Computed values

| Compound | Case | Functional | Result |
|---|---|---|---|
| the gas-phase ligand exchange NbCl5 + Zn(C2H5)2 → Nb(C2H5)Cl4 + Zn(C2H5)Cl | - | ωB97X-D3(BJ) | Nb-Cl distance (reacting bond in the first reactant) 2.30 Å; Nb-Cl Mayer bond order (reacting bond in the first reactant) 1.13; Hirshfeld charge on the Nb in the first reactant 0.74 e; Zn-C distance (reacting bond in the second reactant) 1.96 Å; Zn-C Mayer bond order (reacting bond in the second reactant) 0.97; Hirshfeld charge on the Zn in the second reactant 0.48 e |
| pre-reactive complex for gas-phase ligand exchange between NbCl5 and SiH(CH3)3 to form NbHCl4 and SiCl(CH3)3 | spin multiplicity 1 | ωB97X-D3(BJ) | Nb-Cl distance (bond that the reaction breaks) 2.32 Å; Nb-Cl Mayer bond order (bond that the reaction breaks) 1.09; Si-H distance (bond that the reaction breaks) 1.51 Å; Si-H Mayer bond order (bond that the reaction breaks) 0.60; Nb-H distance (bond that the reaction forms) 1.99 Å; Nb-H Mayer bond order (bond that the reaction forms) 0.26 |